DFT results

With DFT (PBE), we obtain for cubic Ti3NbC4 (#221) (remark: doubtful: it includes the strain energy of another functional's geometry) an energy of mixing from TiC and NbC in the Fm-3m structure of -32.37 meV/atom.